reaction CCHCH<sub>2</sub>CCCH<sub>2</sub>CH<sub>2</sub>CHO* + O* → CCHCH<sub>2</sub>CCCH<sub>2</sub>CH<sub>2</sub>CO* + OH* on the Ir(211) surface by harmonic transition-state theory on RPBE//rev-vdW-DF2 → log10 of the forward rate coefficient in s⁻¹ per surface site at 200 °C, for unit coverages of the reactants -2.1, log10 of the forward rate coefficient in s⁻¹ per surface site at 300 °C, for unit coverages of the reactants 0.6, log10 of the forward rate coefficient in s⁻¹ per surface site at 400 °C, for unit coverages of the reactants 2.5, log10 of the reverse rate coefficient in s⁻¹ per surface site at 300 °C, for unit coverages of the reacting species -5.0
hydroxylated β-Ga<sub>2</sub>O<sub>3</sub>(010) (5.8 terminal OH/nm², 5.8 bridging OH/nm²), band of the O-H stretch of OH bonded to Ga (4 modes per cell), in-plane cell area of 1.4 nm² by r²SCAN+rVV10 (remark: such values missed their lab check in r2SCAN+rVV10; noisy force constants) → lowest harmonic frequency in the band 3796 cm⁻¹, harmonic frequency ω of the band's highest-frequency mode 3818 cm⁻¹, ν̃_harm (E ⊥ surface) 3815 cm⁻¹, harmonic IR band position for light polarized parallel to the surface 3796 cm⁻¹
adsorbate-free Y<sub>2</sub>O<sub>3</sub>(111) (bixbyite), reaction Y* + 3 HCOOH(g) → Y vacancy holding 3 H + Y(HCOO)3(g) at a top Y atom (originally bonded to 5 O), surface area of 1.94 nm² per cell by r²SCAN+rVV10 (remark: this method missed its lab check on which materials etch) → ΔE<sub>rxn</sub> per atom removed (overall reaction) -0.90 eV
Ga vacancy near the interface of Al2O3 on GaN(0001), 6.1 Å inside GaN from its Ga-polar (0001) interface with Al<sub>2</sub>O<sub>3</sub> (interface 1), bonded to 4 N by DFT (r2SCAN) (remark: one site in one model; the same calculation in HSE06 missed its lab check) → energy of the 0/-1 transition level relative to the valence-band edge of GaN 0.96 eV, energy of the -1/-2 transition level relative to the valence-band edge of GaN 1.33 eV
gas-phase dissociative electron attachment e⁻ + InMe(dmae) → InMe⁻ + dmae, dmae: 2-dimethylaminoethoxo by PBE0-D3(BJ)//ωB97X-D3(BJ) (remark: not checked against measurements) → thermochemical threshold at 0 K 2.00 eV
disordered RuO<sub>2</sub> layer on Ru(0001), with 3.8 OH per nm² (a model of ruthenium's native oxide), reaction O-H* + Ru(EtCp)2 → O-Ru(EtCp)* + EtCpH (Ru(EtCp)2 = bis(ethylcyclopentadienyl)ruthenium) at a full inhibitor layer of (dimethylamino)trimethylsilane (bound by SiMe3(NMe2) + H* → SiC3H9* + C2H7N; 2.5 per nm²), less one molecule per cell,, A = 1.57 nm² per cell by optB88-vdW//r²SCAN+rVV10 (remark: not checked against measurements; an unconfirmed saddle; its electronic state is in doubt; one patch of a glass that a learned potential made) → apparent activation energy relative to the separated reactants 1.27 eV, E<sub>a</sub> from the adsorbed state 2.36 eV, shift of the transition-state energy by the inhibitor, inhibited less uninhibited surface, each at its best site 1.17 eV
amorphous oxide with a metal composition of In:Ga:Zn = 2:1:2, O atom (bonded to 4 In; 3.43 Å from the defect) at an O vacancy holding two H (charge 0; as two H on metals; the missing O was bonded to 2 In, 1 Ga and 1 Zn; nearest metals Zn at 1.9 Å, In at 2.2 Å, Ga at 2.3 Å, In at 2.6 Å and Zn at 3.1 Å) by DFT (r2SCAN) (remark: not checked against measurements; a learned potential made the glass; includes a lasting rearrangement of the glass; with the core hole its sign may differ) → initial-state chemical shift of the O 1s binding energy from its mean in the defect-free film 0.84 eV, ΔE<sub>B</sub>(O 1s, initial state) with respect to the same site in the defect-free cell 0.17 eV
monoclinic HfO<sub>2</sub> in P2<sub>1</sub>/c, V<sub>O</sub>-F<sub>O</sub> complex, O sites: CN = 4 to Hf, d<sub>avg</sub> = 2.20 Å, and CN = 3 to Hf, d<sub>avg</sub> = 2.08 Å, M = 0 μB (q = +1), 1 μB (q = 0) by DFT (r2SCAN) (remark: from an extrapolated curve; such barriers missed their lab check, and real ones can be far lower) → classical barrier to electron trapping by the defect in charge state +1, from configuration-coordinate curves 0.02 eV, Marcus barrier for conduction-band electron capture by the +1 charge state 0.03 eV
cubic Cu in Fm-3m, molybdenum as a solute on the (100) face, surface: vicinal (9 -1 1) (no reconstruction), step-edge direction: [011], terrace width: 11.4 Å, coverage: 1 Mo per 7.6 Å of step, Mo site: terrace adatom by DFT (PBEsol) → Δz above the unrelaxed top layer of the terrace 1.70 Å, shortest molybdenum-copper distance 2.50 Å
gas-phase reaction SiH3N(C(CH3)(NCH3))(CH3) → SiHN(C(CH3)(NCH3))(CH3) + H2 by ωB97M-V//PBE0-D3(BJ) (remark: not checked against measurements) → ΔH<sub>rxn</sub> at 298 K 115.7 kJ mol⁻¹
AlN(10-10) with 1 ML NH<sub>2</sub> atop surface Al and 1 ML H atop surface N (one per site), band of the symmetric N-H stretch of weakly hydrogen-bonded NH2 bonded to Al and Mo (one mode per cell) at the reacting site after the step N-H* + MoO2Cl2 → N-MoO2Cl* + HCl, in-plane cell area of 0.9 nm² by r²SCAN+rVV10 (remark: the product may have lower forms) → mean length of the bonds involved in the stretch 1.022 Å, Cartesian force constant of the bonded pair projected onto the bond axis 38.2 eV/Å², H···N H-bond distance 2.41 Å
reaction Ni(iPr-amd)2(g) + 2 SiH2I2(g) → NiSi2(s) + 2 CH3CH(CH3)NCCH2(g) + 2 CH3CN(g) + C2H2(g) + 4 H2(g) + 4 HI(g), iPr-amd: N,N'-diisopropylacetamidinate by ωB97M-V with measured sublimation enthalpies and rev-vdW-DF2's formation energy of the solid (remark: this method missed its lab check) → enthalpy of reaction at 298 K 8.72 eV
free-standing 1T-SnSe<sub>2</sub> monolayer with an Sn interstitial inside the layer by hybrid DFT (HSE06) → stable defect charge q (E<sub>F</sub> = midgap) 1 e, maximum stable charge state 2 e, most negative stable charge state 0.00 e
gaseous In(acac), name: (acetylacetonato)indium by binary-encounter-Bethe (BEB) theory on Hartree-Fock orbitals with an ωB97M-V threshold (remark: not checked against measurements) → peak electron-impact total ionization cross section (TICS) 17.6 Å², incident electron energy at maximum ionization cross section 82 eV
gas-phase reaction ReO3(OiPr) → ReO3H + Me2CO by PBE0-D3(BJ) (remark: not checked against measurements) → heat of reaction at 298 K (ΔH, negative if exothermic) 134.9 kJ mol⁻¹, reaction entropy at 298 K and 1 bar 173 J/(mol K)
CH_ads + O_ads → OH_ads + C<sub>ads</sub> on the (321) surface of molybdenum by optB88-vdW//rev-vdW-DF2 (remark: not checked against measurements) → energy of reaction with all species adsorbed separately 0.59 eV